First-principles data

Formula, Space group, Theory, Formation energy from the elements [eV atom⁻¹]
triclinic AgZn₃InSe₅, #1, MACE-MPA-0 (machine-learned potential), -0.60
orthorhombic MgScInSi, #47, r²SCAN, -0.33
trigonal CsKCd₂As₂, #164, r²SCAN, -0.53
monoclinic Hf₂VS₂Se₃Te, #8, rVV10, -0.95